Simulation summary

Q: What does r²SCAN ΔSCF on HSE06 geometries give for a Ge atom (bonded to 4 Si at 2.39 to 2.53 Å; 2.3 Å from the defect's centre; 0.5 Å into the Si0.75Ge0.25 from the interface) at a Ge vacancy (charge 0; 2.1 Å into the Si0.75Ge0.25 from the interface) in a stack of SiO2 on Si0.75Ge0.25(001) strained to Si (remark: atoms' shifts narrowly missed their lab check; one small model of the interface; the alloy is an ordered stand-in)?
A: The ΔBE(Ge 2p) vs. the interior average of defect-free Si$_{0.75}$Ge$_{0.25}$ is -0.10 eV.

Q: What does r²SCAN ΔSCF on HSE06 geometries give for a Ge atom (bonded to 2 Si at 2.42 to 2.47 Å and 1 Ge at 2.45 Å; 2.1 Å from the defect's centre; 6.4 Å into the Si0.5Ge0.5 from the interface) at a Ge vacancy (charge -1; spin moment 1 μB; 7.8 Å into the Si0.5Ge0.5 from the interface) in a stack of fully strained Si$_{0.5}$Ge$_{0.5}$ epilayer on (001)-oriented silicon (remark: atoms' shifts narrowly missed their lab check; one small model of the interface; the mean of any spin-split line)?
A: The ΔBE(Ge 2p) vs. the interior average of defect-free Si$_{0.5}$Ge$_{0.5}$ is -0.82 eV.

Task: estimate the PBEsol ΔSCF on r²SCAN geometries result for a platinum substitutional on germanium (Pt$_{Ge}$) in tetragonal germanium(IV) oxide (charge 0, atom: Ge with 6 O at 1.86 to 1.92 Å, 2.9 Å from the defect) (remark: such values missed their lab check).
Answer: Ge 2p core-level shift relative to the perfect crystal -0.16 eV